{"compound": "Rb3NaAu2P2", "space_group": "Pm", "method": "r2SCAN", "formation energy [eV/atom]": -0.54}
{"compound": "InGa6As6Sb", "space_group": "R3m", "system": "at 8 GPa", "method": "SOGGA", "volume [Å³/atom]": 21.8}
{"compound": "Fe5Pt4Ni", "space_group": "No. 123", "system": "+0.75% uniaxial strain along [001]", "method": "EAM (force field)", "energy relative to the unstrained cell [meV/atom]": 0.095, "uniaxial stress, positive in tension [GPa]": 0.338}
{"compound": "Zr2GeAsTe2", "space_group": "P-4m2", "method": "r²SCAN+D3(BJ)", "volume [Å³/atom]": 21.7}
{"compound": "Sc2AlCo3", "space_group": "No. 166", "method": "r2SCAN", "volume [Å³/atom]": 14.0}
{"compound": "Ni2B3", "space_group": "No. 194", "method": "HSE06", "lowest optical phonon at the zone centre (negative if imaginary) [cm⁻¹]": 138.6}
{"compound": "Sc4Li3Zn", "space_group": "No. 123", "method": "optB88-vdW", "formation energy [eV/atom]": 0.06}
{"compound": "BaLaAlO4", "space_group": "No. 107", "method": "HSE06", "theoretical smallest direct gap [eV]": 4.378}
{"compound": "VTiTaGe3", "space_group": "No. 44", "system": "at 15 GPa", "method": "LAK", "density of states within about 0.2 eV of the Fermi level [states/eV per atom]": 0.630}
{"compound": "Al2Se3", "space_group": "Pna21", "system": "at 1.5 GPa", "method": "r2SCAN", "longest distance from Se to its first shell of neighbours [Å]": 2.757, "change in volume [%]": -3.648}
{"compound": "ilmenite-type ZnTiO3", "system": "+2% biaxial strain in the (0001) plane", "method": "mBJ", "theoretical band gap [eV]": 3.97, "measured": "unstrained ZnTiO3 (R-3): band gap = 3.1 eV"}
{"compound": "Ca3SnHf2O9", "space_group": "No. 123", "system": "at 1.5 GPa", "method": "PBEsol", "electron effective mass [m_e]": 0.39}
{"compound": "Zn2SeTe", "space_group": "No. 8", "method": "revTPSS", "hole mass (harmonic mean over directions) [m_e]": 0.246}
{"compound": "TbPtC2", "space_group": "No. 38", "system": "-1% uniaxial strain along [100]", "method": "mBEEF", "density of states within about 0.2 eV of the Fermi level [states/eV per atom]": 0.786, "mean Fermi velocity [10⁵ m/s]": 1.345, "spin polarisation near the Fermi level [%]": -77.88, "largest spin moment on one atom [μB]": 5.616}
{"compound": "HfTiSe4", "space_group": "P-1", "method": "optB88-vdW", "density of states within about 0.4 eV of the Fermi level [states/eV per atom]": 0.258}
{"compound": "VSe2", "space_group": "P63mc", "method": "LDA", "density of states within about 0.4 eV of the Fermi level [states/eV per atom]": 0.707, "spin polarisation near the Fermi level [%]": -8.17, "largest spin moment on one atom [μB]": 0.499}
{"compound": "AsSe2", "space_group": "C2/m", "method": "GW (G0W0@HSE06)", "theoretical smallest direct gap [eV]": 1.690}
{"compound": "MnNiCl6", "space_group": "P-31m", "method": "rev-vdW-DF2", "magnetic moment [μB/atom]": 0.62}
{"compound": "Sc2MoS", "space_group": "No. 166", "method": "HSE06", "theoretical band gap [eV]": 0.00}
{"compound": "Zr3SnSe6Te2", "space_group": "No. 1", "system": "at 2 GPa", "method": "r²SCAN+D3(BJ)", "longest distance from Se to its first shell of neighbours [Å]": 2.837, "change in volume [%]": -5.922}
{"compound": "Sc3TiSn2N2", "space_group": "No. 156", "method": "PBEsol", "formation energy [eV/atom]": -1.37}
{"compound": "InB4N5", "space_group": "No. 44", "method": "MS2", "median energy of the optical transitions [eV]": 10.36}
{"compound": "Zn2Hg2SSe3", "space_group": "P-421m", "method": "r2SCAN", "remark": "doubtful: two programs disagree under PBEsol", "refractive index at 589 nm": 2.950}
{"compound": "ZnCl2", "system": "sheet", "method": "PBEsol", "ionization potential [eV]": 7.74}